Relaxed structures from a DFT study of these cases:
- bulk wurtzite Ga0.67Sc0.33N; ordered alloy with zigzag chains of the rarer cation, stress-free
- bulk CsCl-type RuAl; stress-free
- a shorted capacitor of wurtzite Ga0.67Sc0.33N (0001) between Al-ended RuAl(001) electrodes; 8 cation planes thick, ordered alloy with zigzag chains of the rarer cation, CsCl-type RuAl strained to fit the film, abrupt single-domain model

They can include metastable forms, forms that only their symmetry keeps from distorting, and reference structures, such as a clean host or a free molecule. Many lattices were held, and may come from another functional. Learned potentials proposed many of the starting structures, and made any amorphous part.

A periodic stack of film and electrode (40 Al, 48 Ga, 72 N, 30 Ru and 24 Sc atoms), relaxed in r2SCAN+rVV10 with its third lattice vector free:
214
Lattice="5.7246 0 0 -2.8623 14.8743 0 1.385 2.9907 31.9744" pbc="T T T"
Ga 2.857 1.391 0.01
Ga 2.845 8.157 0.02
Sc -0.004 9.624 0.006
Sc 2.863 14.777 0.03
Ga 2.95 11.523 0.055
Ga 0.087 12.89 0.052
N 0.053 3.029 1.94
N 0.04 6.494 1.948
N 2.911 1.525 1.959
N 2.744 4.768 1.99
N 2.902 8.014 1.97
N 2.985 11.521 1.999
N 0.123 12.885 1.999
N -0.06 9.692 2.145
N 2.809 14.71 2.164
Sc 4.784 4.759 2.538
Ga 4.756 1.511 2.606
Ga 1.891 3.074 2.567
Ga 1.882 6.462 2.566
Ga -0.975 8.022 2.605
Sc 1.98 9.775 2.589
Ga -0.921 11.388 2.64
Ga 1.943 13.012 2.644
Sc -0.871 14.635 2.592
N 4.682 1.573 4.549
N 1.828 3.009 4.525
N 1.824 6.508 4.524
N -1.044 7.946 4.549
N -1.014 11.464 4.588
N 1.849 12.924 4.59
N 4.827 4.756 4.671
N 1.998 9.721 4.71
N -0.858 14.669 4.71
Sc 2.784 4.76 5.145
Sc -0.057 9.695 5.134
Sc 2.808 14.694 5.127
Ga 2.858 1.498 5.2
Ga -0.005 3.077 5.185
Ga -0.01 6.437 5.181
Ga 2.855 8.019 5.196
Ga 2.875 11.404 5.221
Ga 0.014 12.981 5.221
N 0.065 2.995 7.131
N 0.062 6.511 7.129
N 2.923 7.948 7.149
N 2.925 1.559 7.151
N 2.928 11.466 7.167
N 0.065 12.914 7.167
N 2.757 4.753 7.261
N -0.096 9.7 7.26
N 2.767 14.68 7.255
Sc 4.812 4.753 7.692
Sc 1.946 9.707 7.725
Sc -0.916 14.673 7.723
Ga 4.761 1.483 7.79
Ga 1.888 3.072 7.789
Ga 1.885 6.434 7.786
Ga -0.966 8.021 7.791
Ga -0.958 11.383 7.788
Ga 1.905 12.998 7.786
N 4.698 1.552 9.746
N 1.822 3.006 9.735
N 1.82 6.496 9.733
N 4.698 7.949 9.747
N -1.022 11.446 9.735
N 1.841 12.931 9.733
N 4.854 4.751 9.797
N 1.973 9.704 9.859
N -0.889 14.671 9.859
Sc 2.824 4.752 10.3
Ga 2.859 11.395 10.348
Ga -0.003 12.982 10.349
Ga 2.852 1.488 10.357
Ga 5.712 3.095 10.379
Ga -0.012 6.407 10.38
Ga 2.851 8.013 10.358
Sc -0.062 9.701 10.356
Sc 2.801 14.676 10.357
N 2.914 1.576 12.299
N 5.768 3.06 12.342
N 0.046 6.443 12.345
N 2.916 7.926 12.3
N 2.931 11.461 12.285
N 0.069 12.914 12.287
N 2.795 4.751 12.414
N -0.085 9.698 12.513
N 2.775 14.678 12.514
Ga 4.739 1.522 12.945
Ga 4.741 7.983 12.946
Sc 1.998 9.696 12.89
Sc -0.866 14.681 12.889
Ga 1.9 3.097 12.955
Ga 1.903 6.405 12.957
Ga -0.979 11.432 12.953
Ga 1.885 12.942 12.953
Sc 4.763 4.752 13.068
N 4.661 1.601 14.881
N 1.845 3.044 14.904
N 1.849 6.464 14.908
N 4.664 7.91 14.884
N -1.064 11.539 14.886
N 1.8 12.839 14.886
N 2.049 9.666 15.002
N -0.816 14.716 15
N 4.736 4.757 15.289
Sc -0.062 9.732 15.267
Sc 2.795 14.651 15.261
Ga 5.749 3.016 15.542
Ga 0.028 6.495 15.543
Ga 2.862 1.512 15.602
Ga 2.866 7.999 15.606
Ga 2.862 11.37 15.587
Ga -0.002 13.009 15.576
Sc 2.649 4.752 15.75
N -0.121 9.701 17.274
N 2.738 14.691 17.268
N 5.903 2.995 17.464
N 0.181 6.522 17.467
N 0.053 12.972 17.545
N 2.95 7.94 17.603
N 2.915 11.416 17.557
N 0.083 16.452 17.596
Sc 4.903 4.758 17.668
N 2.83 4.756 18.012
Sc 1.791 9.695 18.036
Sc -1.071 14.694 18.013
Ga 4.867 8.09 18.101
Ga -0.88 11.31 18.148
Ga 1.977 13.084 18.146
Ga 2 16.302 18.105
Ga 1.86 3.022 18.464
Ga 1.864 6.49 18.465
Al 3.252 4.757 20.155
Al 0.205 7.899 20.428
Al 3.313 7.929 20.43
Al 0.459 16.474 20.444
Al 3.062 16.503 20.427
Al 5.928 4.761 20.458
Al 0.226 10.828 20.511
Al 3.084 13.612 20.511
Al 3.26 10.828 20.59
Al 0.406 13.626 20.597
Ru 1.778 3.222 21.43
Ru 1.781 6.303 21.425
Ru 1.741 9.305 21.731
Ru 4.584 3.253 21.792
Ru 4.582 6.274 21.779
Ru -1.125 15.12 21.766
Ru 4.606 9.298 22.004
Ru 1.735 12.193 22.039
Ru 4.602 12.254 22.035
Ru 1.752 15.126 22.033
Al 3.122 4.754 23.208
Al 6.084 4.756 23.224
Al 0.359 7.71 23.3
Al 3.133 7.724 23.315
Al 0.272 16.664 23.344
Al 3.223 16.696 23.327
Al 0.323 10.728 23.5
Al 3.165 10.734 23.499
Al 0.302 13.723 23.536
Al 3.192 13.729 23.523
Ru 1.761 3.291 24.802
Ru 4.601 3.284 24.796
Ru 1.757 6.211 24.771
Ru 4.605 6.21 24.77
Ru 1.755 9.206 24.877
Ru 4.602 9.21 24.9
Ru 1.76 12.228 25.007
Ru 4.601 12.23 25.014
Ru -1.119 15.234 24.959
Ru 1.753 15.234 24.98
Al 6.031 4.707 26.309
Al 0.305 7.696 26.272
Al 3.187 7.691 26.333
Al 3.19 4.745 26.374
Al 0.321 10.738 26.413
Al 3.181 16.737 26.444
Al 3.174 10.699 26.473
Al 0.333 13.718 26.506
Al 3.176 13.725 26.527
Al 0.328 16.737 26.455
Ru 1.671 6.217 27.832
Ru 4.684 6.231 27.859
Ru 1.67 9.203 27.879
Ru 4.676 9.207 27.91
Ru 1.746 3.301 28.029
Ru 4.627 3.324 27.996
Ru 4.621 12.182 28.02
Ru -1.088 15.213 28.014
Ru 1.765 15.232 28.025
Ru 1.747 12.193 28.076
Al 3.161 7.696 29.017
Al 3.155 5.023 29.399
Al 3.137 10.423 29.433
Al 6.024 4.707 29.461
Al 0.364 7.717 29.454
Al 0.298 10.758 29.472
Al 0.349 13.876 29.493
Al 3.205 16.541 29.498
Al 3.223 13.481 29.556
Al 0.372 16.948 29.558
N 3.182 5.865 31.224
N 6.046 4.581 31.343
N 3.17 9.667 31.265
N 0.483 7.744 31.409
N 0.304 10.917 31.352
N 0.43 14.335 31.382
N 3.294 16.064 31.382
N 3.386 12.911 31.47
N 0.523 17.496 31.476
Sc 4.146 7.769 31.845
Ga 1.372 6.075 31.957
Ga 1.358 9.427 31.964
